Relaxed structures from a DFT study of an ordered monolayer of the thiol C11H22S (R-SH → RS* + H*, R = undec-10-enyl, H* on a surface anion) on bare monoclinic HfO2(001)

They can include metastable forms, forms that only their symmetry keeps from distorting, and reference structures, such as a clean host or a free molecule. Many lattices were held, and may come from another functional. Learned potentials proposed many of the starting structures, and made any amorphous part.

A slab (11 C, 22 H, 8 Hf, 16 O and 1 S atoms), relaxed in rev-vdW-DF2 with the first 6 atoms held:
58
Lattice="5.0895 0 0 0 5.1842 0 0 0 42" pbc="T T F"
O 4.043 3.686 1
O 1.29 1.035 1.263
Hf 2.806 4.949 1.895
Hf 0.106 2.399 2.099
O 1.55 3.67 2.667
O 3.633 1.3 2.998
O 3.94 3.969 3.571
O 0.855 1.617 4.022
Hf 2.488 2.799 4.459
Hf 4.746 0.214 4.834
O 1.268 4.197 5.262
O 3.175 1.288 5.738
O 3.624 3.822 6.151
O 0.402 0.911 6.743
Hf 2.079 4.938 7.08
Hf 4.337 2.387 7.497
O 0.905 3.501 7.881
O 2.767 1.283 8.366
O 3.218 3.927 8.775
O 5.026 1.768 9.48
Hf 1.704 2.743 9.793
Hf 3.841 0.205 10.047
O 0.601 4.445 10.482
H 1.222 5.171 10.826
O 2.336 1.198 10.884
H 4.699 2.088 11.788
S 3.042 3.857 11.992
C 4.342 2.733 12.61
H 0.111 3.366 12.893
H 0.449 0.484 13.463
H 3.086 1.194 13.464
C 3.9 1.868 13.782
C 0.003 1.061 14.299
H 0.797 1.759 14.631
H 3.498 2.508 14.589
H 1.397 4.034 15.143
H 4.004 4.553 15.092
C 4.753 0.105 15.439
C 0.902 4.574 15.976
H 1.635 0.148 16.313
H 4.265 0.667 16.26
H 2.378 2.385 16.781
H 4.994 2.829 16.788
C 0.626 3.6 17.12
C 1.902 2.926 17.623
H 2.629 3.703 17.926
H 0.134 4.135 17.957
H 3.446 0.803 18.326
H 0.964 1.174 18.489
C 1.691 1.954 18.783
C 3.003 1.289 19.22
H 3.726 2.058 19.544
H 1.24 2.484 19.643
H 2.024 4.718 20.144
C 2.835 0.26 20.296
C 3.593 0.164 21.392
H 4.408 0.869 21.584
H 3.429 4.566 22.136

A slab (11 C, 22 H, 8 Hf, 16 O and 1 S atoms), relaxed in rev-vdW-DF2 with the first 6 atoms held:
58
Lattice="5.0895 0 0 0 5.1842 0 0 0 42" pbc="T T F"
O 4.043 3.686 1
O 1.29 1.035 1.263
Hf 2.806 4.949 1.895
Hf 0.106 2.399 2.099
O 1.55 3.67 2.667
O 3.633 1.3 2.998
O 3.939 3.97 3.573
O 0.848 1.632 4.025
Hf 2.48 2.816 4.463
Hf 4.744 0.221 4.831
O 1.279 4.234 5.234
O 3.163 1.299 5.762
O 3.613 3.825 6.159
O 0.392 0.911 6.728
Hf 2.081 4.963 7.08
Hf 4.285 2.351 7.497
O 0.904 3.476 7.789
O 2.755 1.243 8.419
O 3.232 3.92 8.813
O 0.006 1.681 9.401
Hf 1.592 2.865 9.683
Hf 3.957 0.167 10.113
O 0.58 4.361 10.415
O 2.705 1.667 10.991
H 3.011 2.227 11.763
H 1.342 0.211 12.418
S 3.46 4.245 12.355
C 1.978 4.94 13.186
H 1.414 4.09 13.605
H 2.988 1.549 13.882
H 0.503 1.914 14.025
C 2.319 0.762 14.28
C 1.048 1.402 14.844
H 2.887 0.264 15.089
H 0.365 0.608 15.203
H 2.005 3.184 15.63
H 4.604 3.557 15.68
C 1.311 2.394 15.976
C 0.03 3.033 16.51
H 1.837 1.876 16.802
H 4.424 2.235 16.837
H 3.572 0.003 17.318
H 0.967 4.798 17.347
C 0.259 4.008 17.665
C 4.055 4.653 18.16
H 0.754 3.48 18.504
H 3.341 3.863 18.46
H 2.479 1.575 18.869
H 4.966 1.232 19.03
C 4.248 0.442 19.322
C 2.93 1.093 19.761
H 2.215 0.317 20.087
H 4.706 5.102 20.183
H 3.897 2.856 20.684
C 3.092 2.124 20.838
C 2.341 2.21 21.939
H 1.532 1.499 22.134
H 2.502 2.993 22.682

A slab (11 C, 22 H, 8 Hf, 16 O and 1 S atoms), relaxed in rev-vdW-DF2 with the first 6 atoms held:
58
Lattice="5.0895 0 0 0 5.1842 0 0 0 42" pbc="T T F"
O 4.043 3.686 1
O 1.29 1.035 1.263
Hf 2.806 4.949 1.895
Hf 0.106 2.399 2.099
O 1.55 3.67 2.667
O 3.633 1.3 2.998
O 3.939 3.97 3.571
O 0.854 1.622 4.021
Hf 2.483 2.809 4.462
Hf 4.745 0.217 4.832
O 1.271 4.214 5.25
O 3.169 1.295 5.75
O 3.617 3.826 6.153
O 0.404 0.921 6.729
Hf 2.083 4.959 7.079
Hf 4.304 2.364 7.498
O 0.891 3.51 7.85
O 2.775 1.251 8.399
O 3.214 3.909 8.777
O 5.063 1.722 9.435
Hf 1.607 2.888 9.759
Hf 3.95 0.148 10.038
O 0.506 4.335 10.456
O 2.43 1.342 10.934
H 2.226 1.176 11.875
H 4.82 2.462 11.976
S 3.01 4.052 12.089
C 4.179 2.843 12.791
H 3.583 1.992 13.165
H 0.655 4.128 13.558
H 1.309 1.681 13.703
C 5.051 3.356 13.931
C 0.736 2.174 14.517
H 4.422 3.823 14.711
H 0.016 1.406 14.863
H 2.456 3.227 15.309
H 2.898 0.727 15.35
C 1.698 2.5 15.656
C 2.373 1.234 16.185
H 1.588 0.523 16.512
H 1.149 3.001 16.477
H 4.162 2.137 17.019
H 4.464 4.814 17.029
C 3.35 1.457 17.338
C 3.937 0.145 17.857
H 2.829 1.978 18.166
H 3.107 4.657 18.151
H 0.669 0.917 18.762
H 0.812 3.567 18.805
C 4.886 0.298 19.046
C 0.263 4.126 19.586
H 4.446 3.531 19.807
H 4.369 0.845 19.858
H 2.411 2.591 20.463
C 1.094 4.212 20.832
C 2.107 3.396 21.139
H 0.807 4.997 21.546
H 2.657 3.484 22.078

A slab (22 C, 44 H, 24 Hf, 48 O and 2 S atoms), relaxed in rev-vdW-DF2 with the first 18 atoms held:
140
Lattice="-10.179 5.1842 0 -5.0895 -5.1842 0 0 0 42" pbc="T T F"
O -11.226 -1.498 1
O -6.136 -1.498 1
O -11.226 3.686 1
O -13.978 1.035 1.263
O -8.889 1.035 1.263
O -3.799 1.035 1.263
Hf -12.462 -0.235 1.895
Hf -7.373 -0.235 1.895
Hf -2.283 -0.235 1.895
Hf -4.983 -2.785 2.099
Hf -10.072 2.399 2.099
Hf -4.983 2.399 2.099
O -8.629 -1.515 2.667
O -3.539 -1.515 2.667
O -8.629 3.67 2.667
O -6.546 -3.885 2.998
O -11.635 1.299 2.998
O -6.546 1.299 2.998
O -11.337 -1.225 3.594
O -6.244 -1.216 3.577
O -11.332 3.975 3.556
O -4.22 -3.579 3.988
O -9.313 1.609 4.013
O -4.225 1.589 4.008
Hf -2.601 -2.384 4.443
Hf -7.694 -2.397 4.459
Hf -7.702 2.806 4.484
Hf -5.437 -4.95 4.819
Hf -10.502 0.21 4.826
Hf -5.441 0.216 4.846
O -8.93 -1.03 5.281
O -3.857 -1.033 5.303
O -8.924 4.209 5.274
O -7.026 -3.915 5.735
O -12.072 1.28 5.7
O -7.016 1.277 5.759
O -1.463 -1.364 6.098
O -11.688 -1.376 6.224
O -6.566 -1.37 6.154
O -4.649 -4.158 6.668
O -9.75 0.927 6.704
O -4.682 0.95 6.732
Hf -8.128 -0.305 7.103
Hf -13.179 -0.155 7.064
Hf -2.993 -0.234 7.058
Hf -5.931 2.32 7.545
Hf -10.887 2.416 7.454
Hf -5.834 -2.747 7.555
O -9.406 -1.674 7.909
O -9.281 3.646 7.91
O -4.243 -1.528 8.035
O -12.513 1.4 8.264
O -7.411 -3.916 8.371
O -7.537 1.272 8.376
O -1.794 -1.249 8.653
O -6.996 -1.305 8.762
O -11.988 -1.205 9.031
O -5.02 -3.543 9.386
O -10.155 1.727 9.389
O -5.208 1.547 9.522
Hf -3.27 -2.545 9.617
Hf -8.517 -2.593 9.685
Hf -8.672 3.074 9.863
Hf -1.234 0.178 10.086
Hf -10.803 0.024 10.208
Hf -6.847 0.38 10.162
O -8.912 -0.734 10.46
O -9.818 4.364 10.749
O -12.55 1.158 10.825
O -7.489 -3.649 10.981
O -2.548 -1.22 11.07
O -7.771 1.807 11.083
H -3.253 -0.864 11.672
S -5.363 -0.862 11.763
H -12.583 1.273 11.799
H -4.835 -3.648 12.138
S -11.127 -0.331 12.631
H -6.956 -2.415 12.733
H -4.414 2.093 12.771
C -5.967 -2.05 13.034
C -4.98 -3.205 13.144
H -8.793 -0.781 13.106
H -9.272 4.558 13.139
H -3.991 -2.815 13.453
C -9.746 -1.085 13.566
C -9.869 -2.603 13.694
H -1.289 0.449 13.769
H -5.845 2.303 13.782
H -6.043 -1.498 13.984
H -3.583 0.109 14.039
C -5.408 -4.318 14.102
C -14.529 -0.237 14.158
H -8.506 2.287 14.172
H -13.567 0.207 14.476
H -9.802 -0.616 14.563
H -10.709 3.291 14.748
H -8.056 -2.793 14.893
H -5.093 0.171 14.949
C -4.014 2.035 14.905
C -4.039 0.509 14.965
H -5.577 -3.896 15.111
C -9.778 3.786 15.089
H -2.794 -1.95 15.211
C -8.652 2.753 15.166
H -7.705 3.277 15.401
H -7.537 0.162 15.469
H -9.554 -2.734 15.83
H -4.364 -2.002 16.032
H -9.811 1.108 15.97
C -3.326 -1.629 16.128
H -9.982 4.174 16.107
C -3.338 -0.102 16.176
H -2.298 0.268 16.233
C -8.897 1.68 16.224
H -12.198 1.135 16.265
C -7.719 0.723 16.406
H -6.801 1.316 16.589
H -3.836 0.238 17.105
H -13.747 0.937 17.094
C -12.737 1.378 17.201
H -9.103 2.176 17.192
C -2.662 -2.287 17.336
H -11.273 -1.05 17.279
H -8.775 -0.929 17.365
H -11.826 3.318 17.471
C -7.918 -0.263 17.568
H -7.55 -3.017 17.787
C -6.654 -2.41 17.942
C -6.697 -1.078 17.866
H -5.774 -0.504 18.035
H -5.729 -2.945 18.175
C -11.81 -0.757 18.194
H -3.224 -2.031 18.255
C -12.016 0.714 18.383
H -8.189 0.322 18.47
H -11.029 1.204 18.501
H -6.943 2.415 18.84
C -7.133 3.473 19.033
H -12.574 0.897 19.319
H -7.671 3.719 19.954

A slab (22 C, 44 H, 24 Hf, 48 O and 2 S atoms), relaxed in rev-vdW-DF2 with the first 18 atoms held:
140
Lattice="-10.179 5.1842 0 -5.0895 -5.1842 0 0 0 42" pbc="T T F"
O -11.226 -1.498 1
O -6.136 -1.498 1
O -11.226 3.686 1
O -13.978 1.035 1.263
O -8.889 1.035 1.263
O -3.799 1.035 1.263
Hf -12.462 -0.235 1.895
Hf -7.373 -0.235 1.895
Hf -2.283 -0.235 1.895
Hf -4.983 -2.785 2.099
Hf -10.072 2.399 2.099
Hf -4.983 2.399 2.099
O -8.629 -1.515 2.667
O -3.539 -1.515 2.667
O -8.629 3.67 2.667
O -6.546 -3.885 2.998
O -11.635 1.299 2.998
O -6.546 1.299 2.998
O -11.333 -1.209 3.568
O -6.248 -1.222 3.577
O -11.336 3.963 3.592
O -4.217 -3.595 4
O -9.316 1.603 4.004
O -4.22 1.606 3.991
Hf -7.709 -2.374 4.462
Hf -2.606 -2.396 4.471
Hf -7.695 2.802 4.462
Hf -5.424 -4.968 4.838
Hf -10.534 0.228 4.841
Hf -5.429 0.227 4.808
O -8.941 -1 5.299
O -3.842 -1.013 5.264
O -8.945 4.156 5.309
O -7.001 -3.893 5.728
O -6.995 1.278 5.707
O -12.108 1.282 5.759
O -11.652 -1.355 6.124
O -6.582 -1.36 6.173
O -1.489 -1.364 6.207
O -4.663 -4.213 6.705
O -9.741 1.019 6.71
O -4.633 0.97 6.651
Hf -3.045 -0.259 7.075
Hf -13.186 -0.243 7.093
Hf -8.088 -0.192 7.085
Hf -5.923 -2.836 7.468
Hf -5.772 2.417 7.494
Hf -10.928 2.408 7.577
O -4.284 -1.656 7.886
O -9.32 -1.5 7.978
O -9.37 3.653 8.023
O -7.436 -3.931 8.316
O -7.374 1.321 8.316
O -12.513 1.267 8.429
O -11.984 -1.281 8.675
O -1.946 -1.27 8.897
O -6.971 -1.239 8.886
O -4.992 1.678 9.33
O -5.121 -3.63 9.459
O -10.13 1.651 9.46
Hf -3.551 -2.382 9.71
Hf -8.347 2.623 9.689
Hf -8.674 -2.132 9.95
Hf -11.462 0.179 10.065
Hf -6.097 0.162 10.135
Hf -1.528 0.402 10.079
O -4.384 -0.886 10.593
O -10.032 -0.928 10.748
O -13.137 -0.833 10.851
O -7.264 1.582 10.904
O -7.827 -3.643 10.967
O -12.527 1.745 11.114
H -13.876 -0.565 11.439
H -12.047 2.328 11.764
S -10.849 4.067 11.968
S -7.244 -1.113 12.081
H -4.796 -3.55 12.276
H -8.699 0.784 12.451
C -8.105 0.137 13.109
H -7.57 2.906 13.19
C -5.162 -3.835 13.283
H -6.192 -3.447 13.348
H -4.079 -1.279 13.273
H -6.117 0.945 13.396
C -10.241 5.017 13.433
H -9.218 4.647 13.618
H -8.795 -0.427 13.758
C -7.086 0.945 13.927
H -13.39 1.681 14.146
H -11.614 -0.075 14.18
C -7.469 2.406 14.172
C -4.252 -3.17 14.321
C -4.309 -1.644 14.292
H -0.68 -0.479 14.288
H -3.119 0.897 14.279
H -10.502 -2.248 14.547
H -5.342 -1.314 14.501
H -8.454 2.471 14.674
H -6.902 0.444 14.896
C -6.403 3.115 15.01
H -2.326 -1.365 15.099
C -11.694 -0.564 15.173
H -4.517 -3.53 15.335
C -3.353 -1.007 15.297
C -3.384 0.522 15.288
H -10.746 2.05 15.28
H -7.447 -2.037 15.526
H -12.717 -0.355 15.539
H -4.419 0.86 15.474
H -9.656 -0.155 15.786
H -6.358 2.641 16.01
H -6.498 -4.307 16.115
C -10.683 0.069 16.131
H -9.824 4.117 16.243
H -3.597 -1.368 16.317
C -2.46 1.135 16.34
C -10.845 1.58 16.28
C -7.684 -2.534 16.487
H -11.871 1.809 16.625
H -8.739 -2.287 16.711
H -8.806 1.932 16.921
H -10.778 -0.41 17.126
C -9.83 2.212 17.233
H -5.722 -2.118 17.347
H -2.676 0.667 17.322
C -9.944 3.741 17.279
C -6.788 -1.974 17.602
H -10.957 4.037 17.602
H -5.078 0.229 17.766
C -7.053 -0.534 17.921
H -12.965 -1.08 17.971
C -6.133 0.433 17.972
H -8.1 -0.282 18.138
H -6.397 1.461 18.235
C -8.919 4.4 18.152
H -9.965 1.801 18.251
H -6.973 -2.575 18.516
C -14.272 0.115 19.104
H -5.118 -4.752 19.317
H -13.48 0.567 19.704

A slab (22 C, 44 H, 24 Hf, 48 O and 2 S atoms), relaxed in rev-vdW-DF2 with the first 18 atoms held:
140
Lattice="-10.179 5.1842 0 -5.0895 -5.1842 0 0 0 42" pbc="T T F"
O -11.226 -1.498 1
O -6.136 -1.498 1
O -11.226 3.686 1
O -13.978 1.035 1.263
O -8.889 1.035 1.263
O -3.799 1.035 1.263
Hf -12.462 -0.235 1.895
Hf -7.373 -0.235 1.895
Hf -2.283 -0.235 1.895
Hf -4.983 -2.785 2.099
Hf -10.072 2.399 2.099
Hf -4.983 2.399 2.099
O -8.629 -1.515 2.667
O -3.539 -1.515 2.667
O -8.629 3.67 2.667
O -6.546 -3.885 2.998
O -11.635 1.299 2.998
O -6.546 1.299 2.998
O -11.333 -1.216 3.582
O -6.243 -1.206 3.561
O -11.333 3.954 3.584
O -4.216 -3.577 4.003
O -9.317 1.595 4.014
O -4.235 1.617 4.004
Hf -7.695 -2.378 4.447
Hf -2.612 -2.377 4.474
Hf -7.69 2.783 4.465
Hf -5.407 -4.976 4.808
Hf -10.523 0.211 4.849
Hf -5.45 0.238 4.835
O -8.939 -1.017 5.305
O -3.832 -0.967 5.256
O -8.918 4.159 5.276
O -6.975 -3.911 5.67
O -12.109 1.273 5.764
O -7.041 1.276 5.761
O -6.565 -1.356 6.107
O -11.649 -1.372 6.168
O -1.498 -1.384 6.205
O -4.652 -4.262 6.678
O -9.784 0.939 6.748
O -4.674 1.007 6.698
Hf -2.992 -0.157 7.046
Hf -13.207 -0.284 7.09
Hf -8.094 -0.244 7.092
Hf -5.793 -2.778 7.434
Hf -11.035 2.316 7.53
Hf -5.833 2.443 7.581
O -4.194 -1.536 7.874
O -9.38 3.48 7.875
O -9.323 -1.564 8.014
O -7.433 -3.768 8.189
O -12.634 1.293 8.376
O -7.434 1.265 8.45
O -6.851 -1.263 8.683
O -12.074 -1.285 8.78
O -1.851 -1.167 8.993
O -5.054 -3.461 9.337
O -10.313 1.582 9.533
O -5.039 1.667 9.465
Hf -8.312 -2.626 9.67
Hf -8.611 2.711 9.65
Hf -3.607 -2.125 9.813
Hf -6.339 0.165 10.078
Hf -11.977 0.399 10.187
Hf -0.824 0.124 10.262
O -8.93 4.525 10.406
O -4.795 -0.852 10.725
O -7.394 -3.897 10.833
O -7.984 -0.93 10.904
O -12.894 1.832 11.077
O -7.366 1.751 11.088
H -8.601 -0.683 11.635
H -6.796 2.437 11.559
S -10.835 -0.922 12.05
H -3.131 -0.124 12.474
S -10.994 4.335 12.526
H -8.305 3.253 13.143
H -5.07 -1.355 13.242
C -2.459 -0.459 13.275
H -12.402 0.372 13.394
H -2.951 -2.56 13.466
C -11.81 -0.537 13.584
H -2.301 0.401 13.944
C -3.088 -1.624 14.036
C -7.616 3.479 13.976
H -7.201 -2.461 14.101
H -6.996 2.576 14.141
C -4.588 -1.378 14.237
H -11.068 -0.309 14.366
H -10.037 2.42 14.637
H -5.04 -3.434 14.749
H -4.744 -0.373 14.677
H -2.585 -1.761 15.011
H -14.141 -0.498 15.041
C -5.288 -2.416 15.11
C -6.809 -2.243 15.115
H -4.312 1.845 15.108
C -8.461 3.767 15.218
H -7.055 -1.18 15.315
C -9.42 2.618 15.535
H -8.844 1.693 15.732
H -2.117 1.009 16.018
C -7.513 -3.118 16.15
C -9.037 -3.024 16.106
H -4.905 -2.35 16.148
H -11.908 1.585 16.053
H -7.808 3.971 16.087
H -9.345 -1.965 16.215
H -6.594 1.171 16.274
H -10.871 3.868 16.529
C -10.338 2.915 16.719
C -11.363 1.813 16.989
H -4.379 0.257 17.057
H -7.159 -2.832 17.158
C -4.626 1.328 17.195
C -6.15 1.502 17.23
H -8.263 -0.314 17.298
H -10.838 0.88 17.275
H -6.367 2.586 17.319
H -14.02 0.972 17.367
H -9.731 3.085 17.629
H -2.675 -2.037 17.804
C -12.372 2.187 18.076
H -4.208 1.612 18.179
C -7.818 -0.077 18.268
C -13.453 1.131 18.302
C -6.8 0.781 18.372
H -12.978 0.159 18.542
H -11.836 2.377 19.026
H -8.249 -0.57 19.143
H -4.722 -2.702 19.207
C -4.247 -3.676 19.429
H -6.382 0.992 19.366
H -7.016 -3.467 19.533
C -5.306 -4.711 19.662
C -1.531 0.708 19.681
H -2.257 -0.09 19.848
H -10.037 4.631 19.817
H -3.661 -3.537 20.359

A slab (22 C, 44 H, 24 Hf, 48 O and 2 S atoms), relaxed in rev-vdW-DF2 with the first 18 atoms held:
140
Lattice="-10.179 5.1842 0 -5.0895 -5.1842 0 0 0 42" pbc="T T F"
O -11.226 -1.498 1
O -6.136 -1.498 1
O -11.226 3.686 1
O -13.978 1.035 1.263
O -8.889 1.035 1.263
O -3.799 1.035 1.263
Hf -12.462 -0.235 1.895
Hf -7.373 -0.235 1.895
Hf -2.283 -0.235 1.895
Hf -4.983 -2.785 2.099
Hf -10.072 2.399 2.099
Hf -4.983 2.399 2.099
O -8.629 -1.515 2.667
O -3.539 -1.515 2.667
O -8.629 3.67 2.667
O -6.546 -3.885 2.998
O -11.635 1.299 2.998
O -6.546 1.299 2.998
O -11.341 -1.209 3.579
O -6.238 -1.228 3.569
O -11.342 3.969 3.599
O -4.22 -3.592 3.996
O -9.323 1.621 4.004
O -4.212 1.596 3.994
Hf -7.697 -2.379 4.46
Hf -2.61 -2.394 4.478
Hf -7.715 2.821 4.464
Hf -5.426 -4.961 4.842
Hf -10.54 0.243 4.83
Hf -5.421 0.213 4.815
O -8.918 -0.962 5.235
O -3.852 -1.041 5.311
O -8.951 4.17 5.312
O -6.993 -3.892 5.742
O -12.105 1.292 5.737
O -6.99 1.301 5.726
O -6.566 -1.35 6.156
O -1.479 -1.357 6.232
O -11.677 -1.336 6.155
O -4.643 0.963 6.647
O -4.621 -4.176 6.698
O -9.751 0.993 6.707
Hf -13.195 -0.227 7.13
Hf -8.126 -0.235 7.059
Hf -3.017 -0.233 7.098
Hf -5.887 2.358 7.42
Hf -5.834 -2.788 7.5
Hf -10.911 2.394 7.59
O -9.341 -1.658 7.786
O -4.309 -1.499 8.03
O -9.314 3.608 8.026
O -7.361 -3.923 8.355
O -12.375 1.179 8.404
O -7.429 1.277 8.355
O -12 -1.359 8.827
O -7.028 -1.277 8.773
O -1.963 -1.236 8.912
O -5.027 1.549 9.264
O -4.997 -3.538 9.389
O -10.096 1.664 9.483
Hf -8.589 -2.394 9.67
Hf -3.587 -2.174 9.927
Hf -8.405 2.701 9.869
Hf -11.262 0.109 10.045
Hf -6.265 0.199 9.979
Hf -1.256 0.334 10.089
O -9.614 -0.94 10.481
O -9.69 4.277 10.617
O -4.898 -0.992 10.787
O -7.484 -3.463 10.924
O -12.685 1.477 10.918
O -7.525 1.274 10.988
H -9.584 4.308 11.595
H -12.613 1.585 11.889
S -12.325 -1.096 12.066
S -2.064 -1.128 12.108
H -5.475 2.455 12.408
H -9.473 -0.525 12.7
H -3.662 0.551 12.817
C -11.035 -1.959 13.041
H -6.534 -3.646 13.151
C -2.879 -0.031 13.327
C -9.993 -0.966 13.566
H -9.381 1.747 13.555
H -6.48 2.71 13.857
C -1.826 0.881 13.954
H -9.227 -1.537 14.119
H -3.357 -0.686 14.076
H -11.487 0.535 14.064
H -6.696 -1.587 14.251
H -0.972 0.272 14.301
C -10.526 0.155 14.462
C -9.544 1.324 14.568
H -9.01 4.098 14.566
H -8.493 -3.175 14.94
H -8.553 0.95 14.894
C -7.428 -3.425 15.103
C -6.608 -2.136 15.211
H -11.017 2.774 15.204
H -5.535 -2.399 15.303
H -6.22 0.568 15.391
H -10.756 -0.24 15.469
C -10.011 2.428 15.515
H -13.736 1.211 15.59
C -9.063 3.627 15.568
H -8.035 3.277 15.789
H -7.397 -3.982 16.06
H -8.074 -0.939 16.265
C -7.003 -1.205 16.355
H -0.35 -0.224 16.438
C -6.156 0.07 16.38
H -5.092 -0.204 16.513
H -10.138 2.015 16.535
H -5.664 2.792 16.521
H -3.116 -1.633 16.632
C -13.691 0.742 16.593
C -9.473 4.671 16.606
H -12.632 0.467 16.751
H -6.907 -1.731 17.325
H -7.609 1.371 17.321
H -5 -3.177 17.507
C -6.556 1.061 17.472
C -5.66 2.3 17.514
C -3.125 -2.153 17.602
H -9.448 4.212 17.614
C -3.929 -3.417 17.657
H -10.25 -0.07 17.694
H -4.613 1.994 17.699
H -7.132 3.622 18.378
H -1.845 -0.72 18.509
H -6.526 0.554 18.456
C -11.176 -1.869 18.586
C -2.421 -1.642 18.615
C -10.297 -0.656 18.623
H -3.845 -3.868 18.662
H -2.39 -2.135 19.591
H -8.933 0.628 19.619
H -6.091 2.828 19.578
C -9.566 -0.261 19.668
H -9.58 -0.808 20.615

A slab (22 C, 44 H, 24 Hf, 48 O and 2 S atoms), relaxed in rev-vdW-DF2 with the first 18 atoms held:
140
Lattice="-10.179 5.1842 0 -5.0895 -5.1842 0 0 0 42" pbc="T T F"
O -11.226 -1.498 1
O -6.136 -1.498 1
O -11.226 3.686 1
O -13.978 1.035 1.263
O -8.889 1.035 1.263
O -3.799 1.035 1.263
Hf -12.462 -0.235 1.895
Hf -7.373 -0.235 1.895
Hf -2.283 -0.235 1.895
Hf -4.983 -2.785 2.099
Hf -10.072 2.399 2.099
Hf -4.983 2.399 2.099
O -8.629 -1.515 2.667
O -3.539 -1.515 2.667
O -8.629 3.67 2.667
O -6.546 -3.885 2.998
O -11.635 1.299 2.998
O -6.546 1.299 2.998
O -11.324 -1.227 3.568
O -6.25 -1.212 3.598
O -11.337 3.973 3.573
O -4.234 -3.561 4.006
O -9.304 1.599 4.001
O -4.227 1.603 4.008
Hf -7.7 -2.387 4.479
Hf -2.623 -2.363 4.456
Hf -7.69 2.801 4.46
Hf -5.447 -4.946 4.823
Hf -10.505 0.207 4.819
Hf -5.429 0.223 4.848
O -8.909 4.225 5.22
O -8.927 -1.023 5.307
O -3.849 -0.997 5.29
O -7.01 -3.888 5.738
O -12.087 1.296 5.726
O -7.002 1.29 5.76
O -1.493 -1.343 6.146
O -11.648 -1.362 6.154
O -6.566 -1.352 6.228
O -4.666 -4.219 6.706
O -9.75 0.946 6.67
O -4.634 0.99 6.716
Hf -13.203 -0.236 7.041
Hf -8.1 -0.223 7.111
Hf -3.007 -0.224 7.12
Hf -11.007 2.349 7.418
Hf -5.845 2.38 7.524
Hf -5.826 -2.802 7.569
O -9.329 3.494 7.755
O -4.201 -1.607 7.967
O -9.366 -1.538 8.009
O -12.517 1.254 8.343
O -7.289 -4.004 8.399
O -7.376 1.253 8.408
O -12.112 -1.275 8.765
O -1.819 -1.346 8.832
O -7.017 -1.27 8.905
O -10.147 1.58 9.291
O -5.039 1.672 9.415
O -5.027 -3.49 9.473
Hf -8.6 2.804 9.588
Hf -3.39 -2.363 9.902
Hf -8.702 -2.168 9.924
Hf -1.071 0.134 10.038
Hf -11.435 0.258 9.984
Hf -6.152 0.131 10.119
O -9.544 4.279 10.41
O -4.586 -0.911 10.603
O -10.015 -0.944 10.729
O -7.687 -3.759 10.905
O -12.67 1.359 10.998
O -7.438 1.736 10.994
H -2.705 1.27 11.865
H -10.437 2.417 11.922
H -7.617 1.652 11.952
H -5.649 -2.659 12.052
S -1.931 -1.046 12.131
S -7.354 -0.95 12.15
C -10.837 2.992 12.773
H -9.143 4.322 12.838
C -6.207 -2.187 12.873
H -6.833 3.166 13.238
H -6.837 -2.958 13.351
H -11.373 2.274 13.413
H -3.8 -3.197 13.467
H -4.627 -0.832 13.468
H -8.806 1.661 13.529
C -9.69 3.659 13.53
C -5.231 -1.646 13.908
H -4.559 1.844 13.998
C -8.745 2.597 14.126
C -7.276 3.022 14.245
H -10.089 4.302 14.336
C -4.322 -2.792 14.357
H -4.948 -3.62 14.745
H -12.303 -1.175 14.734
H -6.715 0.981 14.7
H -5.785 -1.226 14.769
H -12.15 1.135 14.843
H -2.628 -1.619 15.031
C -6.459 2.002 15.043
C -4.937 2.18 14.986
H -9.765 -1.931 15.061
H -9.11 2.3 15.126
H -2.312 0.849 15.315
C -3.277 -2.432 15.411
C -12.609 1.531 15.77
H -7.464 -2.698 15.995
H -10.184 0.286 15.987
C -7.818 -3.736 16.148
H -4.58 0.349 16.074
H -13.275 0.725 16.133
C -4.256 1.405 16.115
H -6.784 2.052 16.102
H -3.768 -2.035 16.321
H -10.901 2.656 16.474
C -11.507 1.786 16.794
C -10.598 0.57 16.975
H -8.158 -0.725 17.062
H -4.644 1.796 17.076
H -5.304 -3.288 17.344
H -11.205 -0.297 17.307
C -2.192 0.925 17.491
C -5.789 -4.233 17.622
H -8.827 1.638 17.625
H -5.827 -0.77 17.708
H -2.564 -0.1 17.671
H -11.955 2.069 17.766
C -9.443 0.779 17.952
C -8.555 -0.469 18.062
C -10.127 5.13 18.077
H -14.133 0.039 18.186
H -7.713 -3.624 18.29
H -9.197 -1.318 18.373
H -10.571 4.177 18.379
C -6.133 -0.504 18.724
C -7.422 -0.327 19.03
H -9.838 1.044 18.951
H -5.34 -0.394 19.466
H -7.695 -0.058 20.058
